With r2SCAN, we obtain for Ca₇ScF₁₆ in Fm-3m, cubic a ΔHf of -4.15 eV atom⁻¹. With r2SCAN+rVV10, we obtain for Ba₂Ca₃Mg₂ in Cmmm, orthorhombic a ΔHf of -0.01 eV atom⁻¹. With r2SCAN, we obtain for HfCu₂Si₂ in I4/mmm, tetragonal a ΔHf of -0.40 eV atom⁻¹. With r2SCAN+rVV10, we obtain for EuMg₂Al₂N₄ in Cm, monoclinic a ΔHf of -1.32 eV atom⁻¹.